At the PBEsol level, CoRuNb in Imma shows a mean atomic volume of 13.7 Å3/atom. According to AM05, vacancy-ordered double perovskite Rb2SnCl6 in Fm-3m (+3% uniaxial strain along [110], other dimensions held) has a strain-induced change in total energy of 1.362 meV/atom and a longitudinal stress in uniaxial tension (+) or compression (−) of 0.439 GPa.